TlAgF4 (space group I-4m2) / DFT-PBE / formation energy: -1.5 eV/atom